Simulation summary

Formula & Space group & Functional & Result \\
\hline
TaCo3In2 & P4/mmm, tetragonal & r2SCAN & mean net atomic charge of Ta from Bader analysis 1.11 e; mean net atomic charge of Co from Bader analysis -0.54 e; mean net atomic charge of In from Bader analysis 0.25 e \\
In5GaS7 & P2_1/m, monoclinic & r2SCAN & mean net atomic charge of In from Bader analysis 1.25 e; mean net atomic charge of Ga from Bader analysis 0.68 e; mean net atomic charge of S from Bader analysis -0.99 e \\
NdCo4B & P6/mmm & r2SCAN & mean net atomic charge of Nd from Bader analysis 1.45 e; mean net atomic charge of Co from Bader analysis -0.23 e; mean net atomic charge of B from Bader analysis -0.53 e \\
Na2H2P2O6·6H2O & C2/c, monoclinic & r²SCAN+rVV10 & mean net atomic charge of Na from Bader analysis 0.89 e; mean net atomic charge of H from Bader analysis 0.63 e; mean net atomic charge of P from Bader analysis 3.04 e; mean net atomic charge of O from Bader analysis -1.39 e \\